- Sc5RuGa4 [P4/mmm]: r2SCAN meta-GGA ⟨q_Bader⟩(Sc) 1.42 e, ⟨q_Bader⟩(Ru) -1.76 e, ⟨q_Bader⟩(Ga) -1.33 e
- AgAl2Pd [P4/mmm, No. 123]: r2SCAN meta-GGA ⟨q_Bader⟩(Pd) -1.76 e, ⟨q_Bader⟩(Ag) -1.34 e, ⟨q_Bader⟩(Al) 1.55 e